First-principles data

According to HSE, V on Si's site in zinc-blende GeSi in F-43m (ordered model, charge -1, 2 unpaired electrons) (remark: from a small supercell, whose images affect the defect strongly) has an interatomic separation r(V-Ge) for the 4 Ge atoms closest to V of 2.46 Å and a force constant k of the V–Ge stretch (4 nearest Ge atoms) of 8.2 eV/Å². According to GGA-PBEsol, a substitutional vanadium dopant in α-Ge (net charge: -1, number of unpaired electrons: 2) (remark: from a small supercell, whose images affect the defect strongly) has an interatomic separation r(V-Ge) for the 4 Ge atoms closest to V of 2.44 Å.